First-principles data

We ran DFT-r2SCAN on monoclinic MoAlO$_3$ [P2$_1$/m, monoclinic] and found that its theoretical direct gap E$_g$^dir is 1.21 eV. We ran a learned potential, on slabs that it relaxed and DFT didn't on monoclinic ZnBa$_2$TeO$_6$ [C2/m, monoclinic] and found that its mean surface energy γ of the equilibrium morphology (slabs relaxed by ML force field, not by DFT) is 1.10 J m⁻², its surface area share of the dominant form in the equilibrium morphology (slabs relaxed by ML potential, not DFT) is 43 %, its flatness of the Wulff polyhedron based on surface slabs relaxed only with a machine-learned force field is 1.05, its elongation of the Wulff construction from slabs optimized with a machine learning interatomic potential but not with DFT is 1.26 and its Wulff particle sphericity Ψ (surface slabs relaxed by a machine-learning force field, not DFT) is 0.915. When monoclinic SrCaO$_4$ [C2/m, monoclinic] is calculated with DFT-r2SCAN, the crystal density is 4.09 g cm⁻³, the E$_{hull}$ (compound itself excluded from the hull) is 53 meV/atom and the cohesive energy per atom is 4.62 eV atom⁻¹. We ran the study of a defect in HSE06 (with r²SCAN+rVV10's lattice and size correction) on the point defect $\mathrm{As_{Hf}}$ in 1T-hafnium disulfide and found that its HSE06 defect acceptor level above the VBM is 0.38 eV and its HSE06 trap depth of the deepest defect level, relative to the nearest band edge is 0.38 eV. We ran DFT-r2SCAN on PrRhIn2 [Cmcm] and found that its enthalpy of formation is -0.7 eV atom⁻¹. We ran DFT-r2SCAN on triclinic V$_{24}$Al$_7$BO$_{72}$ [P$\bar{1}$, triclinic] and found that its cell volume per atom is 14 Å³/atom. We ran DFT-HSE06 on rhombohedral Pb$_2$CaTeO$_6$ [R$\bar{3}$, rhombohedral] and found that its theoretical band gap E$_g$ is 4.3 eV. When the (001) tetragonal Y$_4$P$_3$S surface [I4/mmm, tetragonal] is calculated with DFT-r2SCAN, the r2SCAN molecular adsorption energy of NH$_3$ is -0.90 eV. When tetragonal URb$_2$S$_4$ [I4/mmm, tetragonal] is calculated with r²SCAN+rVV10, the modulus of rigidity (G) is 14 GPa and the Young's modulus E is 37 GPa. We ran r²SCAN+U on monoclinic ScFeLi$_2$Si$_4$O$_{12}$ [C2, monoclinic] and found that its modulus of rigidity (G) is 66 GPa and its Young's modulus E is 166 GPa. We ran r²SCAN+rVV10 on orthorhombic ZnHg$_2$Se$_2$S [Cmc2$_1$, orthorhombic] and found that its net magnetic moment μ is 0.0 Bohr magnetons per atom. When orthorhombic PtNiLa$_2$ [Amm2, orthorhombic] is calculated with DFT-r2SCAN, the cell volume per atom is 24 Å³/atom. When YAM (YAM) is calculated with DFT-HSE06, the net magnetic moment μ is 0.0 Bohr magnetons per atom. When orthorhombic PtMgSr [Pnma, orthorhombic] is calculated with DFT-r2SCAN, the net magnetic moment μ is 0.0 Bohr magnetons per atom. We ran DFT-r2SCAN on orthorhombic IrY$_2$Si [Amm2, orthorhombic] and found that its net magnetic moment μ is 0.0 Bohr magnetons per atom. We ran DFT-r2SCAN on Na2SnSe3 [P21/c] and found that its enthalpy of formation is -0.9 eV atom⁻¹. We ran DFT-r2SCAN on triclinic W$_7$CuY$_{16}$O$_{48}$ [P1, triclinic] and found that its enthalpy of formation is -3.1 eV atom⁻¹. We ran the study of a magnetic slab (r²SCAN) on orthorhombic Sn$_3$Fe$_2$Mn [Cmmm, orthorhombic] and found that its theoretical insulating-spin-channel gap at the slab surface is 0.00 eV. When Cd4Te2SeS [I-4] is calculated with r²SCAN+rVV10, the enthalpy of formation is -0.6 eV atom⁻¹. We ran rev-vdW-DF2 on hexagonal molybdenum disulfide (MoS$_2$) [P$\bar{6}$m2, hexagonal] and found that its E$_{exf}$ is 23.11 meV/Å². We ran DFT-r2SCAN on the (150) orthorhombic Pd$_5$Sc$_2$Ge$_3$ surface [Cmc2$_1$, orthorhombic] and found that its surface formation energy is 1.3 J m⁻². We ran RPBE on the (10-10) surface of NaMo3Te3 [P63/m] (remark: relaxed again to a volume 10% larger than its try's) and found that its RPBE adsorption energy of H is 0.76 eV. When the (02$\bar{3}$) triclinic Cr$_7$YNd$_8$O$_{24}$ surface [P$\bar{1}$, triclinic] is calculated with DFT-r2SCAN, the surface formation energy is 1.4 J m⁻². We ran r²SCAN+U with 0 eV on Fe on beta-FeMoO4 [C2/m] (u: Fe 0) and found that its η$_{OER}$ is 0.57 V, its ΔG_O* − ΔG_OH* is 1.59 eV and its Gibbs free energy of OH adsorption is 0.53 eV.